First-principles data

CCSD(T)//ωB97X-D3(BJ) predicts that gaseous MoCpH(CO) (name: carbonyl(cyclopentadienyl)hydridomolybdenum) (remark: not checked against measurements) has a vertical IE of 6.97 eV, a first adiabatic ionization energy of 6.77 eV and a vertical electron affinity EA_v of 1.01 eV.
HSE06 on r²SCAN geometries predicts that an In atom (neighbours O at 2.09, 2.11, 2.20, 2.20 and 2.27 Å; nearest metal Ga at 2.97 Å; 6.0 Å from the defect) at an O vacancy holding one H (charge 0; as H on metal; the missing O was bonded to 2 In, 1 Ga and 1 Zn; nearest metals In at 2.1 Å, Zn at 2.2 Å, In at 2.3 Å, Ga at 3.2 Å and Ga at 3.4 Å) in InGaZnO4 (amorphous, quench rate = 270 K/ps) (remark: a learned potential made the glass; it may ionize in a larger cell; this form is never the stable one in HSE06) has a l = 0 component of the spin population in the atom's PAW augmentation sphere of 0.005 electrons, an α minus β p-electron population in the atom's PAW sphere of 0.001 electrons and a l = 2 spin population in the atom's PAW augmentation sphere of 0.000 electrons.